Formula & Symmetry & Functional & Calculated bandgap [eV] & experiment \\
\hline
RhBO$_3$ & R-3c, #167 & DFT-HSE06 & 3.20 & - \\
cerium thorium oxide CeTh$_7$O$_{16}$ & R-3m, #166 & DD-r2SCANH with spin-orbit coupling & 3.99 & - \\
NaAlGeTe$_4$ & I-4, #82 & DD-RSH-CAM with spin-orbit coupling & 1.81 & - \\
RbTa2N3 & P-3m1 & DFT-r2SCAN & 0.00 & - \\
GdIn$_7$Se$_{19}$S & P2$_1$, #4 & DFT-HSE06 & 1.98 & - \\
Li$_2$Ca$_2$MgSn$_2$Te$_6$ & R3m, #160 & DFT-HSE06 & 1.27 & - \\
calcium copper oxide CaCu$_2$O$_4$ & I4$_1$/a, #88 & r2SCAN+U & 1.02 & - \\
thallium scandium hafnium sulfide TlScHf$_2$S$_6$ & P-31m, #162 & DFT-r2SCAN & 1.66 & - \\
ZrTa2O7 & C2/c & HSEsol & 4.88 & - \\
MnGa$_3$Nb$_{11}$WO$_{36}$ & P1, #1 & DFT-HSE06 & 2.84 & - \\
Ag$_{16}$Cd$_7$Mn$_2$Sn$_7$Te$_{24}$S$_6$I$_2$ & Cm, #8 & DFT-HSE06 & 0.68 & - \\
intermetallic V$_7$Ru$_8$Ga$_7$ & Cmmm, #65 & DFT (LDA) & 0.00 & - \\
Ag$_2$O (argentous oxide) & Ibam, #72 & DFT-HSE06 & 0.91 & Ag2O (Pn-3m): band gap 1.4 eV (direct, approximate) \\
zinc indium gallium oxide Zn$_5$InGaO$_8$ & P2$_1$/m, #11 & DFT-HSE06 & 2.77 & - \\
Cu$_5$AuGa$_2$Al$_4$O$_{12}$ & P2/m, #10 & DD-r2SCANH with spin-orbit coupling & 3.26 & - \\
Sc3Ir & Pnma & DFT-r2SCAN & 0.00 & - \\